DFT results

reaction TiI4* → TiI3* + I* on Al-terminated γ-TiAl(110) precovered with 8.8 CH3 per nm², surface cell area 1.37 nm²
functional: optB88-vdW//rev-vdW-DF2
remark: the same calculation in rev-vdW-DF2 missed its lab check on clean surfaces' barriers; the surface itself rearranges; the layer rearranges into a lower form than its reference; the layer has a lower arrangement that the search missed; counts from the reactant's rearranged layer; the search may have missed a lower arrangement of the layer; may include a further rebuilding of the surface; the layer is metastable; DFT didn't follow the whole path
activation barrier from the adsorbed reactant: 0.51 eV

RhCl(CO)$_{2}$* dissociation into RhCl(CO)* and CO* on Rh(211) with 7.5 preadsorbed CH$_{3}$ per nm², surface cell area 1.07 nm²
functional: optB88-vdW//rev-vdW-DF2
remark: the same calculation in rev-vdW-DF2 missed its lab check on clean surfaces' barriers; the layer rearranges into a higher form than its reference, and a lower one may exist
activation barrier from the adsorbed reactant: 0.45 eV
energy of the transition state relative to the gas-phase reactant: -1.25 eV
energy of the transition state less that on the clean surface, both relative to the gas: 3.02 eV

reaction Al(EtCp)Cl2* → Al(EtCp)Cl* + Cl* on Al/Co-terminated CoAl(110)
functional: rev-vdW-DF2
remark: this method missed its lab check; an adsorbate's ring lies on the surface, and has nearly left its metal
activation barrier from the adsorbed reactant: 0.08 eV

Mo(cyclo[CCHCHCHCHCH])* → Mo* + cyclo[CCHCHCHCHCH]* on Mo(321) with 7.2 C/nm² preadsorbed, surface cell area 1.11 nm²
functional: r2SCAN+rVV10//rev-vdW-DF2
remark: the same calculation in rev-vdW-DF2 missed its lab check on clean surfaces' barriers; the surface itself rearranges; the layer rearranges into a higher form than its reference, and a lower one may exist; the barrier may be far too high, as the path may not begin at the reactant's lowest pose
activation barrier from the adsorbed reactant: 1.79 eV

the reaction Hf(CH3O)(MeCp)2(CH2)* → Hf(CH3O)(MeCp)2* + CH2* on Hf/N-terminated HfN(100)
functional: r2SCAN+rVV10//rev-vdW-DF2
remark: the same calculation in rev-vdW-DF2 missed its lab check; only an estimate, as no saddle converged
activation barrier from the adsorbed reactant: 1.37 eV

Si$_{2}$H$_{6}$* decomposition to 2 SiH$_{3}$* on the acetylacetonate-covered Ru(0001) surface (2.5 ligands/nm²), 1.59 nm² cell, acac: acetylacetonate
functional: RPBE//rev-vdW-DF2
remark: an adsorbate has partly split; an adsorbed state may be short-lived; it may split as it lands; the top lies below the separated reactants or products
activation barrier from the adsorbed reactant: -0.13 eV

the reaction SiI3* → SiI2* + I* on Si-terminated C49-TiSi2(021) (axes a < c < b)
functional: optB88-vdW//rev-vdW-DF2
remark: the same calculation in rev-vdW-DF2 missed its lab check; the surface itself rearranges; an adsorbate has partly split; DFT didn't follow the whole path; the saddle is mainly another motion than the bond's breaking
activation barrier from the adsorbed reactant: 0.11 eV

the reaction iPr-dad* → CH3CH(CH2)NCHCHNCH(CH3)CH3* + H* on Al-terminated NiAl(100), iPr-dad: 1,4-diisopropyl-1,4-diazabutadiene
functional: r2SCAN+rVV10//rev-vdW-DF2
remark: the same calculation in rev-vdW-DF2 missed its lab check
activation barrier from the adsorbed reactant: 1.30 eV
energy of the transition state relative to the gas-phase reactant: -3.17 eV

formation of cyclo[CCHCH$_{2}$CH$_{2}$CHCHCH$_{2}$CH]* and H* from cyclo[CH$_{2}$CH$_{2}$CHCHCH$_{2}$CHCHCH]* on the Pt(111) facet
functional: rev-vdW-DF2
remark: this method missed its lab check
activation barrier from the adsorbed reactant: 0.66 eV

the reaction CH2CN* → CHCN* + H* on Co/Si-terminated CoSi2(110)
functional: rev-vdW-DF2
remark: this method missed its lab check
activation barrier from the adsorbed reactant: 0.67 eV

SiH$_{3}$N(CH$_{3}$)$_{2}$* → SiH$_{2}$N(CH$_{3}$)$_{2}$* + H* on Ni/Si-terminated NiSi(111) with 8.6 preadsorbed CO per nm², surface cell area 1.16 nm²
functional: rev-vdW-DF2
remark: this method missed its lab check on clean surfaces' barriers; the surface itself rearranges; the barrier may be too high, as the path starts above the reactants' lowest state; the layer rearranges into a higher form than its reference, and a lower one may exist
activation barrier from the adsorbed reactant: 0.90 eV

reaction NiH(tmeda)Cl* → Ni(tmeda)Cl* + H* on Ni(111), tmeda: tetramethylethylenediamine
functional: r2SCAN+rVV10//rev-vdW-DF2
remark: the same calculation in rev-vdW-DF2 missed its lab check
activation barrier from the adsorbed reactant: 0.21 eV

dissociation of adsorbed cyclo[C(CH$_{2}$)CCCHCH] into adsorbed cyclo[C(CH)CCCHCH] and adsorbed H on the Al-terminated D023 ZrAl$_{3}$(110) slab
functional: r2SCAN+rVV10//rev-vdW-DF2
remark: the same calculation in rev-vdW-DF2 missed its lab check
activation barrier from the adsorbed reactant: 1.40 eV

the reaction Cu(Me-amd)* → Cu* + Me-amd* on Al-terminated θ-CuAl2(001) precovered with 2.7 CH3CH(CH2)CH3 per nm², 1.46 nm² cell, Me-amd: N,N'-dimethylacetamidinate
functional: r2SCAN+rVV10//rev-vdW-DF2
remark: the same calculation in rev-vdW-DF2 missed its lab check on clean surfaces' barriers; the surface itself rearranges; the saddle has no imaginary mode on a rigid slab; the search may have missed a lower arrangement of the layer
activation barrier from the adsorbed reactant: 0.13 eV

splitting of chemisorbed CH$_{3}$CHCH$_{2}$N(CH$_{3}$)CH$_{3}$ into adsorbed CH$_{3}$CHCHN(CH$_{3}$)CH$_{3}$ and a hydrogen adatom on Al-terminated Ni$_{2}$Al$_{3}$(10-11)
functional: rev-vdW-DF2
remark: this method missed its lab check
activation barrier from the adsorbed reactant: 1.37 eV

MoO$_{2}$Br$_{2}$(ads) → MoOBr$_{2}$(ads) + O(ads) on tetragonal MoSi$_{2}$(112) (Si termination, O precoverage 12.1 nm⁻²), surface cell area 1.24 nm²
functional: rev-vdW-DF2
remark: this method missed its lab check on clean surfaces' barriers; the surface itself rearranges; the layer rearranges into a higher form than its reference, and a lower one may exist; it may split as it lands; the layer has a lower arrangement that the search missed; may include a further rebuilding of the surface; only an estimate, as no saddle converged
activation barrier from the adsorbed reactant: 0.84 eV

the reaction Ni(CO)4* → Ni(CO)3* + CO* on Si-terminated NiSi2(111) precovered with 15.6 Si per nm², 1.15 nm² cell
functional: r2SCAN+rVV10//rev-vdW-DF2
remark: the same calculation in rev-vdW-DF2 missed its lab check on clean surfaces' barriers
activation barrier from the adsorbed reactant: 0.66 eV
reverse activation barrier from the separately adsorbed products: 0.56 eV
energy of the transition state relative to the gas-phase reactant: 0.31 eV

the reaction N2* → 2 N* on Al/Cu-terminated η2-CuAl(001) (axes b < c < a)
functional: optB88-vdW//rev-vdW-DF2
remark: the same calculation in rev-vdW-DF2 missed its lab check
activation barrier from the adsorbed reactant: 1.45 eV
energy of the transition state relative to the gas-phase reactant: 1.21 eV

IrF$_{6}$* → IrF$_{5}$* + F* on Ir(211) precovered with 6.4 CH$_{3}$/nm², surface cell area 1.09 nm²
functional: optB88-vdW//rev-vdW-DF2
remark: the same calculation in rev-vdW-DF2 missed its lab check on clean surfaces' barriers
activation barrier from the adsorbed reactant: 0.34 eV
energy of the transition state relative to the gas-phase reactant: -2.38 eV

dissociation of adsorbed RhCl3 into adsorbed RhCl2 and Cl on CH3CH(CH2)CH3-precovered Al/Rh-terminated RhAl(110) (3.0 CH3CH(CH2)CH3/nm²), simulation cell of 1.01 nm² in the surface plane
functional: rev-vdW-DF2
remark: this method missed its lab check on clean surfaces' barriers; the layer rearranges into a higher form than its reference, and a lower one may exist; an adsorbed state may be short-lived; it may split as it lands
activation barrier from the adsorbed reactant: 0.19 eV

COH* → CO* + H* on Al/Ru-terminated RuAl(110)
functional: optB88-vdW//rev-vdW-DF2
remark: the same calculation in rev-vdW-DF2 missed its lab check
activation barrier from the adsorbed reactant: 0.89 eV

CHC* dissociation into C2* + H* on ScSi(010) (Sc/Si termination, c < a < b setting)
functional: rev-vdW-DF2
remark: this method missed its lab check
activation barrier from the adsorbed reactant: 0.83 eV

reaction Ni(CH2CHCH2)(Cp)* → Ni(CH2CHCH2)* + (Cp)* on Ni-terminated δ-Ni2Si(100) (axes b < a < c) precovered with 2.9 N(CH3)2 per nm², surface cell area 1.05 nm²
functional: optB88-vdW//rev-vdW-DF2
remark: the same calculation in rev-vdW-DF2 missed its lab check on clean surfaces' barriers; the layer rearranges into a higher form than its reference, and a lower one may exist; an adsorbate's ring lies on the surface, and has nearly left its metal; the barrier may be too high, as the path starts above the reactants' lowest state
activation barrier from the adsorbed reactant: 0.99 eV

Ta(CH$_{3}$)$_{3}$Cl$_{2}$* ⟶ Ta(CH$_{3}$)$_{3}$Cl* + Cl* on a 7.2 nm⁻² Cl-precovered, Al-terminated Al$_{3}$Ta(110) surface, surface cell area 1.4 nm²
functional: r2SCAN+rVV10//rev-vdW-DF2
remark: the same calculation in rev-vdW-DF2 missed its lab check on clean surfaces' barriers; the surface itself rearranges; the layer rearranges into a lower form than its reference; the layer has a lower arrangement that the search missed; the barrier may be far too high, as the path may not begin at the reactant's lowest pose; counts from the reactant's rearranged layer; may include a further rebuilding of the surface; only an estimate, as no saddle converged
activation barrier from the adsorbed reactant: 1.91 eV

reaction SiH3CH3* → CH3* + SiH3* on Si-terminated IrSi(011) (axes b < a < c) precovered with 7.6 Si per nm², surface cell area 1.57 nm²
functional: rev-vdW-DF2
remark: this method missed its lab check on clean surfaces' barriers; the surface itself rearranges
activation barrier from the adsorbed reactant: 1.54 eV
reverse activation barrier from the separately adsorbed products: 2.40 eV
energy of the transition state relative to the gas-phase reactant: 1.15 eV

the reaction HF* → F* + H* on Si-terminated tetragonal WSi2(112) precovered with 16.9 F per nm², 1.24 nm² cell
functional: rev-vdW-DF2
remark: this method missed its lab check on clean surfaces' barriers; the surface itself rearranges; the layer has a lower arrangement that the search missed; may include a further rebuilding of the surface
activation barrier from the adsorbed reactant: 0.88 eV